First-principles data

Q: What does r2SCAN give for Mg on C's site in Si2CN4 (Aea2) (remark: this charge state isn't settled)?
A: The r<sub>min</sub>(Mg–N), charge state q = +3 is 2.11 angstrom, the Mg off-site displacement, q = +3 is 2.85 angstrom, the r<sub>min</sub>(Mg–N), charge state q = +2 is 2.12 angstrom, the Mg off-site displacement, q = +2 is 2.77 angstrom, the r<sub>min</sub>(Mg–N), charge state q = +1 is 2.10 angstrom and the Mg off-site displacement, q = +1 is 2.46 angstrom.